DFT results

| Crystal | Space group | Functional | Remark | Calculated smallest valence-to-conduction band separation at the same k-point [eV] | Calculated fundamental gap including spin–orbit effects [eV] | Calculated minimum vertical band gap in the presence of SOC [eV] |
|---|---|---|---|---|---|---|
| INdO9V2 | Pbcm, no. 57 | HSE06 | 4f levels left out | 3.94 | 3.90 | 3.94 |